Calculated properties

compound & theory & remark & result \\
\hline
the reaction BHCl2* → BCl2* + H* on Rh(111) & r2SCAN+rVV10//rev-vdW-DF2 & the same calculation in rev-vdW-DF2 missed its lab check; the slab's lower magnetic state isn't used & forward activation barrier from the adsorbed reactant 0.05 eV; energy of the activated complex relative to the reactant in the gas phase -2.14 eV \\
*CH3CCHC(CH2)O → *CH2CCHC(CH2)O + *H over Mo(110) & RPBE//rev-vdW-DF2 & - & forward activation barrier from the adsorbed reactant 0.56 eV \\
direct dissociation of SiC* to adsorbed C and adsorbed Si over Ir(111) & rev-vdW-DF2 & this method missed its lab check & forward activation barrier from the adsorbed reactant 0.21 eV \\
reaction COOH* → CO* + OH* on Mo/Si-terminated tetragonal MoSi2(110) & RPBE//rev-vdW-DF2 & - & forward activation barrier from the adsorbed reactant 0.53 eV \\
CHCHO(a) → HCO(a) + CH(a) on the ruthenium (10-15) surface & RPBE//rev-vdW-DF2 & - & forward activation barrier from the adsorbed reactant 0.56 eV \\
the reaction Ta(CH2)(CH3)2Cl2* → Ta(CH3)2Cl2* + CH2* on Si-terminated TaSi2(10-12) & r2SCAN+rVV10//rev-vdW-DF2 & the same calculation in rev-vdW-DF2 missed its lab check; the barrier may be far too high, as the path may not begin at the reactant's lowest pose & forward activation barrier from the adsorbed reactant 1.13 eV \\
I atom transfer from adsorbed SiHI2 to the Si-terminated CoSi2(111) surface, leaving SiHI* & r2SCAN+rVV10//rev-vdW-DF2 & the same calculation in rev-vdW-DF2 missed its lab check; the top lies below the separated reactants or products & forward activation barrier from the adsorbed reactant -0.10 eV \\
the reaction CHNH* → HCN* + H* on Al-terminated γ-TiAl(110) & rev-vdW-DF2 & this method missed its lab check & forward activation barrier from the adsorbed reactant 0.45 eV \\